crystal, symmetry, method, result
Na2VCl5, #12, r2SCAN+U+rVV10 shifted to the HSE06 gap, refractive index extrapolated to infinite wavelength 1.72; electronic contribution to the dielectric constant 2.96; refractive index at 589 nm 1.76; zero-frequency electronic birefringence Δn(0) 0.096; birefringence (λ = 589 nm) 0.117; Abbe number 22
CdGa2I6, #146, r2SCAN+rVV10 shifted to the HSE06 gap, refractive index extrapolated to infinite wavelength 2.26; electronic contribution to the dielectric constant 5.10; refractive index at 589 nm 2.41; zero-frequency electronic birefringence Δn(0) 0.105; birefringence (λ = 589 nm) 0.098; direct absorption edge (α = 1 μm⁻¹) 3.09 eV